Calculated properties

r2SCAN+rVV10 run on free-standing ZrO₂ slab (parent phase: tetragonal P42/nmc, orientation: (101), cation layers: 6), 3.6 × 3.6 × 5.2 Å cell setting, bare surfaces, 1 Zr replaced by Zn in the 2nd cation layer and 1 O removed from the slab per 45 Å² cell (remark: not checked against measurements) finished: mean effective coordination number (ECoN) of Zn = 5.5, average bond length around zinc = 2.143 Å, mean QTAIM charge of Zn = 1.40 e, distance from the O vacancy to the nearest Zn atom = 4.24 Å, mean change in the vectors of bonds distant from the dopant sites = 0.01 Å
r2SCAN+rVV10 run on free-standing Hf₀.₅Zr₀.₅O₂ slab (parent phase: polar orthorhombic Pca21, orientation: (001), cation layers: 6), polar along c, Hf and Zr alternating plane by plane, 1×2 supercell, 2 OH⁻ added to the positive end and 2 H⁺ added to the negative end of the polarization, 1 Zn replacing Hf and 1 missing O per 53 Å² cell, dopants placed in the middle layers (remark: not checked against measurements; the doped film is only metastable) finished: mean effective coordination number (ECoN) of Zn = 4.9, average bond length around zinc = 2.041 Å, mean QTAIM charge of Zn = 1.38 e, distance from the O vacancy to the nearest Zn atom = 3.23 Å, mean change in the vectors of bonds distant from the dopant sites = 0.10 Å